DFT results

crystal; case; method; remark; transition level above valence band of amorphous HfO2 (+1/-1) [eV]; transition level below conduction band of amorphous HfO2 (+1/-1) [eV]; transition level above valence band of amorphous SiO2 (+1/-1) [eV]; transition level below conduction band of amorphous SiO2 (+1/-1) [eV]
H_i near the a-HfO₂/a-SiO₂ interface; 0.4 Å into the amorphous SiO2 from interface 2, bonded to 1 O at charge +1, bonded to 1 Si at charge -1; DFT-HSE06; "one site in one model; not converged with the cell's size; its depth differs with its charge; this method missed its lab check"; 3.70; 1.86; 4.16; 3.31